TaRuAl (Cmcm); r2SCAN; volumetric mass density: 10.90 g cm⁻³; average nearest-neighbor distance: 2.617 angstrom; unit-cell edge length a: 4.189 angstrom; b-axis lattice constant: 8.702 angstrom; lattice constant c: 5.164 angstrom; ⟨d⟩ from the Ta site to its 15 NNs: 3.002 angstrom
CaNiSi₂ (P6₃/mmc); MACE-MPA-0 (machine-learned potential); lowest optical-branch frequency at the BZ center (negative for an imaginary mode): 77.59 1/cm
BeAl₂SiN₄ (I4̄2m); r2SCAN; lowest optical-branch frequency at the BZ center (negative for an imaginary mode): 384.5 1/cm; mean clamped-ion dielectric constant: 4.265; directionally averaged long-wavelength refractive index: 2.065; optical birefringence (extraordinary minus ordinary): 0.000
MgPb₂S₂Se (I4/mmm); r2SCAN; cell volume per atom: 24.9 Å3/atom
LiScAuAl (F4̄3m); PET-OMat-S (machine-learned potential); bulk modulus B0: 92 GPa
ZrHfAg (P4/nmm), using the ZrTaAg cell parameters; HSE06; N(E) within ~0.2 eV of EF: 0.944 states/eV per atom
BaSrAsI (R3m), +1.6% (112̄0) biaxial strain; HSE06; calculated direct band gap: 2.096 eV; strain energy per atom: 3.116 meV/atom; mean in-plane stress (negative in compression): 0.777 GPa
Pd₇Zn (Fm3̄m), using the Au₇Zn cell parameters; MS0; calculated energy gap: 0.00 eV
Mn2FeAl (P4/mmm), on the lattice of Mn2FeGa; HISS (remark: doubtful: it relaxed to a cell whose proportions differ from the given one's by over 8%); N(E) within ~0.2 eV of EF: 0.247 states/eV per atom; spin polarization P close to the Fermi level: -5.27 %; largest single-site spin moment (m_max): 4.249 Bohr magnetons
InSnSb (F-43m); PET-OMAD-S (machine-learned potential); cell volume per atom: 31.0 Å3/atom
Ti₂B (R3m); SevenNet-l3i5 (machine-learned potential); lowest optical-branch frequency at the BZ center (negative for an imaginary mode): 85.30 1/cm
Cu₅AuGa₂ (I4/mmm); RPA@r2SCAN (remark: doubtful: the cell and its end members may not have kept one structure); energy of mixing ΔE_mix (reference states: Cu₃Ga and Au₃Ga, both in space group Pm3̄m): 19.43 meV/atom
VW (Fd-3m); r2SCAN; bulk modulus B0: 258 GPa
La3TaO7 (C2221); HSEsol; calculated energy gap: 5.23 eV [observed: La3TaO7 (orthorhombic weberite, Cmcm): band gap 4.6 eV]
Cu₂ZnCl₄ (P4̄2m); r2SCAN; unit-cell edge length a: 5.352 angstrom; lattice constant c: 5.243 angstrom; volumetric mass density: 3.696 g cm⁻³; average nearest-neighbor distance: 2.294 angstrom
Co₂NiMgN (P4/mmm); PET-OMat-S (machine-learned potential) (remark: without LO-TO splitting); maximum zone-center phonon frequency (no LO-TO splitting): 563 1/cm